Computed values

| Formula | Symmetry | Case | Functional | Calculated smallest direct gap [eV] | expt. |
|---|---|---|---|---|---|
| pre-perovskite lead titanate | - | - | DFT (PBEsol) | 2.352 | - |
| GeBi<sub>4</sub>Te<sub>7</sub> | P-3m1 | 3 GPa | LDA (VWN) | 0.286 | GeBi4Te7 (P-3m1) at ambient pressure: band gap = 0.21 eV (electrical resistivity) |
| AgSbF<sub>2</sub>Br<sub>2</sub> | Pmn2<sub>1</sub> | - | DFT (LDA) | 1.742 | - |
| cryolite-type Na3YF6 | P21/c | - | hybrid DFT (HSE06) | 8.935 | - |